First-principles data

HSE run on WCu6Al5 (Cmmm) finished: ΔEf = -0.06 eV per atom
optPBE-vdW run on InSb4Te7 (P-3m1) finished: ΔEf = -0.15 eV per atom